First-principles data

With MACE-MPA-0 (machine-learned potential), we obtain for Nb5SiC6 [P31m, trigonal] a mean atomic volume of 12.8 Å3/atom.
With RPBE, we obtain for the (110) face of ordered Mg0.5Cd0.5Se [I-42d, tetragonal] (10.6 Å film) a calculated energy gap of 2.12 eV.
Calculations on a neutral missing S atom in CsLiSO4 [P63, hexagonal] (28-atom cell) with GGA-PBE yield an average outward movement of the atoms coordinating the defect site of -0.238 angstrom and a maximum host-atom displacement of 0.447 angstrom.
Calculations on a neutral missing W atom in WMoS2Te2 [P-6m2, hexagonal] (24-atom cell, from the pure elements) with GGA-PBE (remark: doubtful: it includes the strain energy of another functional's geometry) yield a defect formation energy of 5.28 eV.
Calculations on Ba4Ge2Se4Te3S [Pm, monoclinic] with r²SCAN yield an enthalpy of formation of -1.49 eV atom⁻¹.
Calculations on a neutral Li interstitial in KNaBr2F8 [I422] (24-atom cell) with GGA-PBE yield a calculated widest gap in the density of states around EF of 1.169 eV and a calculated E_gap (HOMO-LUMO) of 0.904 eV.
Calculations on the (11-20) surface of Al4PAs2Sb [P3m1] (10.2 Å film) with PBE0@PBE yield an EA of 3.33 eV.
With HSE03, we obtain for the (10-10) surface of wurtzite MgO [P63mc] (11.4 Å film) a calculated minimum vertical band gap of 4.237 eV. Experiment gives bulk MgO (Fm-3m) a band gap of 7.8 eV (direct).